| crystal | symmetry | case | theory | remark | result |
|---|---|---|---|---|---|
| hydroxylated β-Ga2O3(010) surface with 5.8 terminal and 5.8 bridging OH groups per nm² | - | C atom (in C9H21O3Ti; bonded to H, O and 2 C; C-O 1.41 Å, C-C 1.52 Å) of the adsorbed product of the step O-H* + Ti(OiPr)4 → O-Ti(OiPr)3* + iPrOH, coverage 0.73 per nm² | HSE06 ΔSCF on r2SCAN+rVV10 geometries | not checked against measurements; the product may have lower forms | core-level C 1s binding-energy shift (relative to C bonded to H, O and 2 C in gaseous Ti(OiPr)4) 0.24 eV |
| otherwise clean Si(001)-2×1, with its top layer of Ge | - | reaction AsH2* → AsH* + H* (decomposition of an adsorbed fragment; the group's H moves to a surface Ge atom that is two bonds from its site, and its As atom bonds to a surface Ge atom that is two bonds from its site) at the two atoms of one dimer (Ge-AsH2 and Ge-H), 2.36 nm² cell | r2SCAN+rVV10 | a bare dimer is flat rather than buckled in some state; a state with two lone dangling bonds may have a lower, spin-polarized form | length of the newly formed H-Ge bond in the product 1.53 Å; length of the newly formed As-Ge bond in the product 2.56 Å |
| hydroxylated Al2O3(0001) of the α phase, with 15.3 bridging OH groups per nm² | - | reaction O-H* + O-Al(OH)2* → (O)2Al(OH)* + H2O (condensation; following O-H* + AlMe3 → O-AlMe2* + CH4 and then O-AlMe2* + H2O → O-AlMe(OH)* + CH4 and then O-AlMe(OH)* + H2O → O-Al(OH)2* + CH4; the grafted Al is bonded to one O and one OH of the surface), 1.37 nm² cell | r2SCAN+rVV10 | not checked against measurements | energy of reaction including desorption of the gaseous product 1.03 eV; E_rxn to the separated products, at the best site found 0.29 eV; reaction energy with the products still adsorbed 0.37 eV; desorption energy of the gas-phase product 0.66 eV |
| heavily arsenic-doped ZnTe (F-43m, 1.1×10²¹ dopant atoms/cm³ on 6.25% of the tellurium sites) | - | periodic array of neutral dopants, at the undoped r2SCAN+rVV10 lattice, no spin-orbit coupling | LAK on r2SCAN geometries | the same calculation in HSE06 missed its lab check | computed band gap change of the undoped host at the same hole concentration in a jellium background 0.005 eV; optical band gap widening (undoped host, same hole concentration, jellium background) 0.458 eV; hole optical effective mass (undoped host, same hole concentration, jellium background) 0.552 m₀; bare plasma frequency ωp of the pristine host at equal hole density in a uniform neutralising background 1.67 eV |
| amorphous In-Zn mixed oxide with a molar In-to-Zn ratio of 1:5 | - | Zn atom (bonded to 4 O at 1.96 to 2.06 Å), defect-free, quenched sample 3 | r2SCAN meta-GGA | such values missed their lab check; a learned potential made the glass | C_Q (e²qQ/h) of ⁶⁷Zn -11.0 MHz; quadrupole asymmetry parameter η 0.63 |
| clean TiN(100) slab | - | O atom (in C9H21O3Ti; bonded to C and Ti, and to Ti of the surface; one of 3 alike) of the adsorbed product of the step Ti(OiPr)4 → Ti(OiPr)3* + OiPr*, coverage 0.86 per nm² | r2SCAN on r2SCAN+rVV10 geometries | not fully relaxed in its magnetic state; the product may have lower forms; the hole is probably overscreened in this small cell | Bader atomic charge q(O) in the core-hole final state, hole charge counted -0.76 e; change in adsorbate Bader electron population from the ground state to the core-hole state (overestimates electron transfer) 0.66 |
| IGZO | No. 10 | defect pair of a substitutional tin impurity at the gallium site and a vacancy on the gallium sublattice, with its cations ordered, net spin 1 μB at charge +1 and 2 μB at charge 0, in a metastable form at charge +1 | HSE06 hybrid DFT | may be a broken-symmetry spin state; one charge is never the lowest (negative U); the spin is unsure; the carrier's state changes on the way, so the curve is extrapolated; from an extrapolated curve; such barriers missed their lab check, and real ones can be far lower | classical electron capture barrier at charge +1 from the configuration coordinate diagram 0.63 eV; Marcus activation energy for electron capture by the defect in charge state +1 0.52 eV |
| β-Si3N4(0001) with 6.0 NH2 and 6.0 NH per nm² | - | band of the Si-C stretch of CH3 bonded to Si (mixed with the symmetric Si-N stretch of NH bonded to two Si; one mode per cell) at the reacting site after the step N-H* + SiMe3Cl → N-SiMe3* + HCl, 1.5 nm² cell | r2SCAN+rVV10 | such values missed their lab check in r2SCAN+rVV10; the product may have lower forms; less sure, as it couples to atoms that were held | harmonic frequency 704 cm^-1 |
| baddeleyite (zirconia) | - | defect pair of a substitutional aluminum impurity at the zirconium site and a substitutional nitrogen impurity at the oxygen site, charge +1, spin 1/2, on the O site with 3 Zr at a mean 2.09 Å, about C1 symmetry, nucleus: Zr with 7 O at 2.01 to 2.36 Å, 3.28 Å from the atom with the most spin | DD-PBE0 on HSE06 geometries | this charge is never the stable one | quadrupole interaction constant eQV_zz/h for zirconium-91 34.7 MHz; atomic spin population (Voronoi partitioning) 0.009 electrons |
| ordered Hf0.5Zr0.5O2 | No. 7 | vacancy on the hafnium sublattice, net spin 1 μB at charge -3 and 0 μB at charge -4 | HSE06 hybrid DFT | one charge is never the lowest (negative U) | mass-weighted structural difference ΔQ = (Σ mi ΔR_i²)^½ between charge states -3 and -4 3.45 amu^½ Å; maximum atomic displacement between charge states -3 and -4 0.30 Å |
| cyclo[C(CH2)CCCHCH(O)](ads) + O(ads) → cyclo[C(CH)CCCHCH(O)](ads) + OH(ads) on Ir(100) | - | - | r2SCAN+rVV10//rev-vdW-DF2 | not checked against measurements | reaction energy E_rxn, non-interacting separate adsorbates 0.13 eV |
| aqueous In-O scission with HF2⁻ as the etching species (In(OH)F(H2O)-OIn(OH)2(H2O) cluster for In2O3) | - | 3 further explicit waters, etchant at 1 mol/L, an alternative to the lowest path found, a path on which the metal first binds the new group | r2SCAN-D4/SMD//B3LYP-D4 | this method missed its lab check; the metal has fewer neighbors than in many solids, so may react far more easily than its film; the metal may hold too few waters; ωB97M-V's barriers on metals are below measured ones; forms with a further bridge, which can be much lower, were left out | ΔG‡(25 °C, largest rise from reactants or any earlier minimum) 44.6 kJ mol⁻¹ |
| reaction IrCl(CO)3* → IrCl(CO)2* + CO* on Si-terminated IrSi(011) (axes b < a < c) precovered with 7.6 Si per nm² | - | 1.57 nm² cell | harmonic transition-state theory on rev-vdW-DF2 | this method missed its lab check on clean surfaces' barriers; only an estimate, as no saddle converged; may be too fast, as any rise to the separated fragments isn't counted | log10 of the fraction of gas-phase collisions with the surface that lead to reaction at 300 °C 0.0 |
| outward diffusion of O at the Al/Ru-terminated RuAl(110) surface | - | the most weakly bound atom of an adsorbed layer of 10.5 O atoms/nm² (8 per cell), with the others left on the surface, from its most stable site 2.15 to 4.3 Å deep to that up to 2.15 Å deep | r2SCAN+rVV10 on rescaled rev-vdW-DF2 geometries | not checked against measurements; the slab may have a lower magnetic state | overall electronic energy barrier (w/o ZPVE) 1.16 eV |
| the reaction CH2CHC* → CHCHC* + H* on Al/Cu-terminated θ-CuAl2(101) | - | - | harmonic transition-state theory on r2SCAN+rVV10//rev-vdW-DF2 | the same calculation in rev-vdW-DF2 missed its lab check on barriers; the surface itself rearranges | log10 of the forward rate coefficient in s⁻¹ at 200 °C 1.9; log10 of the forward rate coefficient in s⁻¹ at 300 °C 3.9; log10 of the forward rate coefficient in s⁻¹ at 400 °C 5.3; lg(k_rev/s⁻¹) at 300 °C, site-normalised, unit coverages 3.4 |
| cubic gallium phosphide | - | defect pair of a substitutional nitrogen impurity at the phosphorus site and a vacancy on the phosphorus sublattice, charge -1, C1 symmetry, local vibrational mode: the 3rd highest of 3 | r2SCAN meta-GGA | - | mode kinetic energy fraction on the defect N 0.85; vibration angle of the defect's N atom from a ⟨111⟩ direction 3 deg |